- α-GaN, Li_Ga–Ca_Ga, charge -2, spin 1/2, about Cs symmetry, nucleus: Ga with 4 N at 1.94 to 1.96 Å, 3.35 Å from the atom with the most spin: HSE06 (remark: the isotropic part lacks core polarization) ⁶⁹Ga A-tensor eigenvalue of least magnitude -5.07 MHz, ⁶⁹Ga A-tensor eigenvalue of intermediate magnitude -6.33 MHz, principal value of A(⁶⁹Ga) with the greatest magnitude -6.72 MHz